Simulation summary

| Compound | System | Theory | Remark | Result |
|---|---|---|---|---|
| aqueous cleavage of the Si-O bond of Si(CH=CH2)(CH3)2-OSiH3 (a cluster model of a silylated oxide or low-k film) by F⁻ | with 3 extra explicit water molecules and 1 M etchant, via an associative route | ωB97M-V/SMD//B3LYP-D4 | this method missed its lab check; the change with temperature is unreliable | ΔG‡ at 80 °C (maximum rise in G from the reactants or any prior minimum) 94.2 kJ/mol; log10(k$_{Eyring}$/s⁻¹) per bond at 80 °C with 1 mol/L etchant -1.1 |
| the aqueous cleavage of the Si-C bond of SiF3-CH3 (a cluster model of a low-k organosilicate) by water | 1 further explicit water, in pure water, associative path | ωB97M-V/SMD//B3LYP-D4 | this method missed its lab check; the change with temperature is unreliable | ΔG‡ at 80 °C (maximum rise in G from the reactants or any prior minimum) 172.5 kJ/mol; log10 of the Eyring rate constant per bond (s⁻¹) in pure water at 80 °C -12.6; log10 of the Eyring rate constant per bond (s⁻¹) in pure water at 160 °C -9.4 |
| oxidation of the Ge-Si bond in the SiGe cluster model Ge(OH)$_3$-SiH$_3$ by aqueous peracetic acid | with 3 extra water molecules treated explicitly, 1 mol L⁻¹ etchant, oxidation via a multistep mechanism | ωB97M-V/SMD//B3LYP-D4 | this method missed its lab check; the change with temperature is unreliable; ωB97M-V's barriers for Ge and SiGe are far above those from measured etch rates | ΔG‡ at 80 °C (maximum rise in G from the reactants or any prior minimum) 77.7 kJ/mol; log10(k$_{Eyring}$/s⁻¹) per bond at 80 °C with 1 mol/L etchant 1.4 |
| Si–N bond cleavage in Si(CH$_3$)$_3$-NHSiH$_3$ (a cluster model of SiCN) by H$_2$F$_3$⁻ in aqueous solution | 1 M etchant, +3 explicit H2O, direct reaction, no adduct formed | ωB97M-V/SMD//B3LYP-D4 | this method missed its lab check; the change with temperature is unreliable; ωB97M-V's Si-N barriers are far below those from measured etch rates | ΔG‡ at 80 °C (maximum rise in G from the reactants or any prior minimum) 62.0 kJ/mol; log10(k$_{Eyring}$/s⁻¹) per bond at 80 °C with 1 mol/L etchant 3.7 |
| the aqueous cleavage of the Si-Cl bond of Si(SiH3)3-Cl (a cluster model of silicon after a halogen's etch) by F⁻ | 4 further explicit waters, etchant at 1 mol/L, associative path | ωB97M-V/SMD//B3LYP-D4 | this method missed its lab check; the change with temperature is unreliable; rough, as its top isn't a saddle | ΔG‡ at 80 °C (maximum rise in G from the reactants or any prior minimum) 37.0 kJ/mol; log10(k$_{Eyring}$/s⁻¹) per bond at 80 °C with 1 mol/L etchant 7.4 |
| aqueous cleavage of the Si-O bond of Si(OSiH3)2(SiH3)-OSiH3 (a cluster model of silicon's native oxide) by H3PO4 | with 3 extra explicit water molecules and 1 M etchant, via an associative route | ωB97M-V/SMD//B3LYP-D4 | this method missed its lab check; the change with temperature is unreliable | ΔG‡ at 80 °C (maximum rise in G from the reactants or any prior minimum) 90.1 kJ/mol; log10(k$_{Eyring}$/s⁻¹) per bond at 80 °C with 1 mol/L etchant -0.5; ΔG‡ at 160 °C (maximum rise in G from the reactants or any prior minimum) 109.5 kJ/mol; log10(k$_{Eyring}$/s⁻¹) per bond at 160 °C with 1 mol/L etchant -0.2 |
| oxidation of the Si-Si bond in the silicon cluster model SiF$_3$-SiH(SiH$_3$)$_2$ by H$_2$O$_2$ in aqueous solution | with 3 extra water molecules treated explicitly, 1 mol L⁻¹ etchant, oxidation via a multistep mechanism | ωB97M-V/SMD//B3LYP-D4 | this method missed its lab check; the change with temperature is unreliable | ΔG‡ at 80 °C (maximum rise in G from the reactants or any prior minimum) 70.4 kJ/mol; log10(k$_{Eyring}$/s⁻¹) per bond at 80 °C with 1 mol/L etchant 2.5 |
| Al-P bond oxidation in an aqueous medium with H$_2$O$_2$ as the oxidizing agent (AlP represented by an Al(OH)$_2$(H$_2$O)-PH$_2$ cluster) | with 3 extra water molecules treated explicitly, 1 mol L⁻¹ etchant, oxidation via a multistep mechanism | ωB97M-V/SMD//B3LYP-D4 | this method missed its lab check; the change with temperature is unreliable; B3LYP-D4 and ωB97M-V disagree, so the saddle may be misplaced; probably too high, as this functional overestimates saddles with a long O-O bond; the metal has fewer neighbors than in many solids, so may react far more easily than its film; the metal may hold too few waters; ωB97M-V's barriers on metals are below measured ones | ΔG‡ at 80 °C (maximum rise in G from the reactants or any prior minimum) 78.5 kJ/mol; log10(k$_{Eyring}$/s⁻¹) per bond at 80 °C with 1 mol/L etchant 1.3 |
| the aqueous cleavage of the Sn-O bond of Sn(OH)3-OZn(OH)(H2O)2 (a cluster model of an oxide of In, Ga, Zn or Sn, such as IGZO or ITO) by H3PO4 | 3 further explicit waters, etchant at 1 mol/L, a path on which the metal first binds the new group | ωB97M-V/SMD//B3LYP-D4 | this method missed its lab check; the change with temperature is unreliable; the metal has fewer neighbors than in many solids, so may react far more easily than its film; the metal may hold too few waters; ωB97M-V's barriers on metals are below measured ones; forms with a further bridge, which can be much lower, were left out | ΔG‡ at 80 °C (maximum rise in G from the reactants or any prior minimum) 41.9 kJ/mol; log10(k$_{Eyring}$/s⁻¹) per bond at 80 °C with 1 mol/L etchant 6.7; ΔG‡ at 160 °C (maximum rise in G from the reactants or any prior minimum) 42.9 kJ/mol; log10(k$_{Eyring}$/s⁻¹) per bond at 160 °C with 1 mol/L etchant 7.8 |
| the aqueous cleavage of the Si-H bond of SiH3-H by OH⁻ with N(CH3)4⁺ | 3 further explicit waters, etchant at 1 mol/L, its parts already together, associative path | ωB97M-V/SMD//B3LYP-D4 | this method missed its lab check; the change with temperature is unreliable; rough, as its top isn't a saddle | ΔG‡ at 80 °C (maximum rise in G from the reactants or any prior minimum) 52.3 kJ/mol; log10 of the per-bond transition state theory rate in s⁻¹ at 80 °C with 1 M preformed etchant complex 5.1 |
| Si-O bond-breaking step in wet etching of low-k OSG (modeled by the Si(OSiH$_3$)$_2$(CH$_3$)-OSiH$_3$ cluster) by HF plus H$_3$O⁺ in water | 1 M pre-complexed etchant, +3 explicit H2O, associative route | ωB97M-V/SMD//B3LYP-D4 | this method missed its lab check; the change with temperature is unreliable | ΔG‡ at 80 °C (maximum rise in G from the reactants or any prior minimum) 97.5 kJ/mol; log10 of the per-bond transition state theory rate in s⁻¹ at 80 °C with 1 M preformed etchant complex -1.5 |
| the aqueous cleavage of the Ge-O bond of Ge(OH)3-OGe(OH)3 (a cluster model of GeO2) by acid hydrolysis with H3O⁺ | 2 further explicit waters, etchant at 1 mol/L, associative path | ωB97M-V/SMD//B3LYP-D4 | this method missed its lab check; the change with temperature is unreliable; probably too high, as the hydronium must stay beside the bond | ΔG‡ at 80 °C (maximum rise in G from the reactants or any prior minimum) 51.0 kJ/mol; log10(k$_{Eyring}$/s⁻¹) per bond at 80 °C with 1 mol/L etchant 5.3; ΔG‡ at 160 °C (maximum rise in G from the reactants or any prior minimum) 67.3 kJ/mol; log10(k$_{Eyring}$/s⁻¹) per bond at 160 °C with 1 mol/L etchant 4.8 |